Compound  Symmetry  Functional  Remark  ω_max(Γ) [cm⁻¹]
ordered TiS0.75Se0.75Te0.5  P3m1, No. 156  r2SCAN+rVV10  without LO-TO splitting  359